rev-vdW-DF2 run on W2Re2TeSSe6 (space group Pm) (remark: doubtful: the cell and its end members may not have kept one structure) finished: energy of mixing from WReSSe3 and WReTeSe3 in the Pmn21 structure = 4.061 meV/atom